r²SCAN+rVV10 shifted to the HSE06 gap predicts that KLi2AgI4 (I-42m) has a refractive index in the long-wavelength limit of 1.92, a high-frequency dielectric constant of 3.70, a refractive index at 589 nm of 1.98, a birefringence Δn at long wavelengths of 0.060, a birefringence at a wavelength of 589 nm of 0.066 and an Abbe value of 22.
r²SCAN shifted to the HSE06 gap predicts that Na$_4$Pa$_3$UN$_8$ (R$\bar{3}$m, #166) has a refractive index in the long-wavelength limit of 2.32, a high-frequency dielectric constant of 5.39, a refractive index at 589 nm of 2.41, a birefringence Δn at long wavelengths of 0.375, a birefringence at a wavelength of 589 nm of 0.413 and an Abbe value of 20.
r²SCAN shifted to the HSE06 gap predicts that RbTlNpF$_6$ (P$\bar{3}$1c, #163) has a refractive index in the long-wavelength limit of 1.53, a high-frequency dielectric constant of 2.36, a refractive index at 589 nm of 1.55, a birefringence Δn at long wavelengths of 0.015, a birefringence at a wavelength of 589 nm of 0.014 and an Abbe value of 57.
r²SCAN+rVV10 shifted to the HSE06 gap gives Sr2TeSe (R-3m) a refractive index in the long-wavelength limit of 2.26, a high-frequency dielectric constant of 5.12, a refractive index at 589 nm of 2.40, a birefringence Δn at long wavelengths of 0.004, a birefringence at a wavelength of 589 nm of 0.001 and a direct absorption onset at α = 1 μm⁻¹ of 3.22 eV.
r²SCAN+U+rVV10 shifted to the HSE06 gap predicts that FrVOCl$_4$ (C2, #5) has a refractive index in the long-wavelength limit of 1.91, a high-frequency dielectric constant of 3.66, a refractive index at 589 nm of 2.02, a birefringence Δn at long wavelengths of 0.169, a birefringence at a wavelength of 589 nm of 0.285 and a direct absorption onset at α = 1 μm⁻¹ of 2.66 eV.
r²SCAN shifted to the HSE06 gap predicts that RbSi (I4$_1$/acd, #142) has a refractive index in the long-wavelength limit of 2.65, a high-frequency dielectric constant of 7.01, a refractive index at 589 nm of 3.51, a birefringence Δn at long wavelengths of 0.021, a birefringence at a wavelength of 589 nm of 0.013 and a direct absorption onset at α = 1 μm⁻¹ of 1.97 eV.
r²SCAN shifted to the HSE06 gap predicts that Sr$_2$BiNbO$_6$ (Pn$\bar{3}$, #201) has a refractive index in the long-wavelength limit of 2.23, a high-frequency dielectric constant of 4.96, a refractive index at 589 nm of 2.33, an Abbe value of 15, a direct absorption onset at α = 1 μm⁻¹ of 3.26 eV and a calculated excess of the optical onset over the energy gap of 0.06 eV.
r²SCAN+U shifted to the HSE06 gap gives BaMn2FeSi2O9 (C2) a refractive index in the long-wavelength limit of 1.90, a high-frequency dielectric constant of 3.59, a refractive index at 589 nm of 2.00, a birefringence Δn at long wavelengths of 0.078, a birefringence at a wavelength of 589 nm of 0.144 and a direct absorption onset at α = 1 μm⁻¹ of 2.31 eV.
r²SCAN shifted to the HSE06 gap predicts that KHF$_2$ (R$\bar{3}$m, #166) has a refractive index in the long-wavelength limit of 1.30, a high-frequency dielectric constant of 1.69, a refractive index at 589 nm of 1.30, a birefringence Δn at long wavelengths of 0.044, a birefringence at a wavelength of 589 nm of 0.044 and an Abbe value of 120. In the lab, KHF2 (I4/mcm) shows a refractive index of 1.342 (single crystal, at 589 nm, along c).
r²SCAN shifted to the HSE06 gap predicts that Sr$_2$Zn$_3$As$_2$O$_2$ (I4/mmm, #139) has a refractive index in the long-wavelength limit of 2.82, a high-frequency dielectric constant of 7.94, a refractive index at 589 nm of 3.13, a birefringence Δn at long wavelengths of 0.021, a birefringence at a wavelength of 589 nm of 0.021 and a direct absorption onset at α = 1 μm⁻¹ of 1.86 eV.
r²SCAN+U+rVV10 shifted to the HSE06 gap predicts that Mn$_3$(SeO$_3$)$_4$ (P$\bar{1}$, #2) has a refractive index in the long-wavelength limit of 2.03, a high-frequency dielectric constant of 4.11, a refractive index at 589 nm of 2.17, a birefringence Δn at long wavelengths of 0.164, a birefringence at a wavelength of 589 nm of 0.270 and a direct absorption onset at α = 1 μm⁻¹ of 2.01 eV.
r²SCAN+U+rVV10 shifted to the HSE06 gap gives Sn$_2$VF$_8$ (C2/m, #12) a refractive index in the long-wavelength limit of 1.78, a high-frequency dielectric constant of 3.15, a refractive index at 589 nm of 1.82, a birefringence Δn at long wavelengths of 0.059, a birefringence at a wavelength of 589 nm of 0.066 and an Abbe value of 20.